Computed values

PBE run on Ta2Nb2C3 [R3m], (11-20) surface, 6.2 Å film finished: D(E) averaged from about 0.2 eV below to about 0.2 eV above EF = 0.697 states/eV per atom
PBE run on KHg₂ [Imma], (110) slab, 11.2 Å film (remark: doubtful) finished: D(E) averaged from about 0.2 eV below to about 0.2 eV above EF = 0.464 states/eV per atom
optB88-vdW run on 3R-niobium disulfide, ultrathin sheet, 2 layers finished: D(E) averaged from about 0.2 eV below to about 0.2 eV above EF = 0.961 states/eV per atom
WC run on W₂MoSi₆ [C2/m], (100) slab, 11.7 Å film finished: D(E) averaged from about 0.2 eV below to about 0.2 eV above EF = 0.403 states/eV per atom
LDA run on TiAl₄ [Immm], (001) slab, 14.0 Å film finished: D(E) averaged from about 0.2 eV below to about 0.2 eV above EF = 0.839 states/eV per atom
optB88-vdW run on B20 RhSn finished: D(E) averaged from about 0.2 eV below to about 0.2 eV above EF = 0.287 states/eV per atom
BLYP run on MoRu [P6̄m2], (112̄0) slab, 8.2 Å film finished: D(E) averaged from about 0.2 eV below to about 0.2 eV above EF = 0.971 states/eV per atom
PBE run on CrZrN₂ [P4/mmm] finished: D(E) averaged from about 0.2 eV below to about 0.2 eV above EF = 0.349 states/eV per atom, average band velocity magnitude at EF = 5.833 10⁵ m/s, spin polarization ratio near the Fermi energy = 16.02 %, largest on-site spin moment = 2.692 Bohr magnetons
LDA run on gold [I4/mmm], (100) slab, 8.5 Å film finished: D(E) averaged from about 0.2 eV below to about 0.2 eV above EF = 0.306 states/eV per atom
r2SCAN run on Nb2AsP [Imm2], (010) surface, 8.5 Å film finished: D(E) averaged from about 0.2 eV below to about 0.2 eV above EF = 0.653 states/eV per atom
PW91 run on diiridium phosphide, (111) thin film, about 10 Å thick, with Ni for the outermost Ir finished: D(E) averaged from about 0.2 eV below to about 0.2 eV above EF = 0.411 states/eV per atom
r2SCAN run on alpha-chromium finished: D(E) averaged from about 0.2 eV below to about 0.2 eV above EF = 0.615 states/eV per atom, average band velocity magnitude at EF = 5.658 10⁵ m/s
PBEsol run on fcc cobalt, (001) slab, 8.7 Å film finished: D(E) averaged from about 0.2 eV below to about 0.2 eV above EF = 1.155 states/eV per atom, spin polarization ratio near the Fermi energy = -75.78 %, largest on-site spin moment = 1.897 Bohr magnetons
vdW-DF run on MnZn₃ [P6₃/mmc] finished: D(E) averaged from about 0.2 eV below to about 0.2 eV above EF = 0.448 states/eV per atom, spin polarization ratio near the Fermi energy = -28.03 %, largest on-site spin moment = 3.347 Bohr magnetons; vs measured: MnZn3 (α): ordered moment 2.5 μB (for Mn, neutron diffraction)
r2SCAN run on orthorhombic nickel germanide [Pnma], (100) slab, 10.5 Å film finished: D(E) averaged from about 0.2 eV below to about 0.2 eV above EF = 0.398 states/eV per atom
r2SCAN run on SrAlSi [P6̄m2], (112̄0) slab, 10.6 Å film finished: D(E) averaged from about 0.2 eV below to about 0.2 eV above EF = 0.398 states/eV per atom
LDA run on ZrSnS₂Se₂ [Cm] finished: D(E) averaged from about 0.2 eV below to about 0.2 eV above EF = 0.216 states/eV per atom
r2SCAN+SOC run on TiReSi, (10-10) film, about 8 Å thick (on the ordered crystal's own axes), with Co for the outermost Re (remark: doubtful) finished: D(E) averaged from about 0.2 eV below to about 0.2 eV above EF = 0.267 states/eV per atom
WC run on Fe, (001) film, about 7 Å thick, with Ti for the outermost Fe finished: D(E) averaged from about 0.2 eV below to about 0.2 eV above EF = 1.215 states/eV per atom, spin polarization ratio near the Fermi energy = 19.39 %, largest on-site spin moment = 2.687 Bohr magnetons
r2SCAN+rVV10 run on CrMnAlSb [P2₁] finished: D(E) averaged from about 0.2 eV below to about 0.2 eV above EF = 0.548 states/eV per atom, spin polarization ratio near the Fermi energy = -68.35 %, largest on-site spin moment = 2.936 Bohr magnetons
r2SCAN+SOC run on fcc palladium, (111) slab, 4.5 Å film finished: D(E) averaged from about 0.2 eV below to about 0.2 eV above EF = 2.099 states/eV per atom
vdW-DF-cx run on TaNbC2 [P4/mmm] finished: D(E) averaged from about 0.2 eV below to about 0.2 eV above EF = 0.333 states/eV per atom, average band velocity magnitude at EF = 8.619 10⁵ m/s
MS2 run on Ta₃Ge₄Si₂ [C2] finished: D(E) averaged from about 0.2 eV below to about 0.2 eV above EF = 0.388 states/eV per atom
r2SCAN run on Th3B2C3 [P2/m], (110) surface, 5.2 Å film finished: D(E) averaged from about 0.2 eV below to about 0.2 eV above EF = 0.281 states/eV per atom
PBEsol run on CoCuAl [F4̄3m], (110) slab, 5.8 Å film (remark: doubtful) finished: D(E) averaged from about 0.2 eV below to about 0.2 eV above EF = 0.913 states/eV per atom, spin polarization ratio near the Fermi energy = -51.12 %, largest on-site spin moment = 1.306 Bohr magnetons
revPBE run on lithium iron arsenide [P4/nmm], (100) slab, 5.7 Å film finished: D(E) averaged from about 0.2 eV below to about 0.2 eV above EF = 0.783 states/eV per atom, spin polarization ratio near the Fermi energy = -23.70 %, largest on-site spin moment = 2.065 Bohr magnetons
PBEsol run on CrB-type YGe, (010) slab, 5.4 Å film finished: D(E) averaged from about 0.2 eV below to about 0.2 eV above EF = 0.925 states/eV per atom
PBE+D3(BJ) run on TiSn₂Se₆ [R3̄] finished: D(E) averaged from about 0.2 eV below to about 0.2 eV above EF = 0.425 states/eV per atom
PBEsol run on TaVP₂ [Imm2], (100) slab, 4.8 Å film finished: D(E) averaged from about 0.2 eV below to about 0.2 eV above EF = 1.099 states/eV per atom
PW91 run on TiSi [Cmmm], (010) surface, 12.4 Å film finished: D(E) averaged from about 0.2 eV below to about 0.2 eV above EF = 0.677 states/eV per atom
PBE run on CeFeCoGe2 [I-4m2], (100) surface, 6.0 Å film (remark: doubtful) finished: D(E) averaged from about 0.2 eV below to about 0.2 eV above EF = 1.274 states/eV per atom
LDA run on Ru₂Al₃ [I4/mmm], (001) slab, 21.5 Å film (remark: doubtful) finished: D(E) averaged from about 0.2 eV below to about 0.2 eV above EF = 0.241 states/eV per atom